Simulation summary

[HSE] V_O–N pair near the monoclinic HfO2(001)/amorphous SiO2 heterointerface, 0.8 Å inside the m-HfO2 layer, measured from interface 2 (remark: one site in one model): net spin magnetic moment in charge state +1 = 0.00 μB, nearest-neighbour distance of the N atom (N–O), q = +1 = 1.451 angstrom, intrinsic atomic orbital (IAO) partial charge of N in charge state +1 = -0.58 e
[HSE] near-interface C_Si defect in SiO2/4H-SiC(1-100), within a-SiO2, 2.7 Å beyond interface 1, first shell of 4 O (remark: one site in one model): net spin magnetic moment in charge state -2 = 0.00 μB, nearest-neighbour distance of the C atom (C–O), q = -2 = 1.457 angstrom, intrinsic atomic orbital (IAO) partial charge of C in charge state -2 = 0.11 e
[HSE] Al2O3/GaN(0001) with N_O near the interface, 4.6 Å into amorphous Al2O3 from interface 2 (N face, (000-1), of GaN), site bonded to 3 Al (remark: one site in one model): net spin magnetic moment in charge state -1 = 0.00 μB, nearest-neighbour distance of the N atom (N–Al), q = -1 = 1.830 angstrom, intrinsic atomic orbital (IAO) partial charge of N in charge state -1 = -1.12 e
[HSE] N dangling bond (backed by two Si) with O in place of the N near the interface of nitrided SiO2 on Si(110), 0.2 Å on the silicon side of interface no. 2 (remark: one site in one model): net spin magnetic moment in charge state 0 = 0.00 μB, nearest-neighbour distance of the O atom (O–Si), q = 0 = 1.606 angstrom, intrinsic atomic orbital (IAO) partial charge of O in charge state 0 = -0.90 e
[HSE] C on O's site with added H near the interface of amorphous SiO2 on amorphous InGaZnO4 (model 2), at a depth of 3.4 Å in amorphous InGaZnO4 from interface 2 (remark: one site in one model; the passivant doesn't stay bonded at the defect; its depth differs with its charge): net spin magnetic moment in charge state +5 = 0.00 μB
[HSE] Ga vacancy near the interface of SiO2 on the polar faces of Al0.25Ga0.75N, depth 3.9 Å in Al0.25Ga0.75N, interface 2 = N-polar (000-1) Al0.25Ga0.75N meeting SiO2, 4 N nearest neighbours (remark: one site in one model): net spin magnetic moment in charge state -1 = 2 μB, minimum N–N distance across the vacancy (q = -1) = 3.30 angstrom, peak single-atom spin from Hirshfeld population analysis, on N, in the -1 charge state = 0.76 μB
[HSE] As dangling bond (backed by two Ga and one In) with O in place of the As near the interface of Al2O3 on In0.5Ga0.5As(110), interface 2: lower (110) face of In0.5Ga0.5As abutting Al2O3, 1.0 Å into In0.5Ga0.5As (remark: one site in one model; the defect moves or rebonds away from this site): net spin magnetic moment in charge state -2 = 0.00 μB, nearest-neighbour distance of the O atom (O–Al), q = -2 = 1.825 angstrom, intrinsic atomic orbital (IAO) partial charge of O in charge state -2 = -0.83 e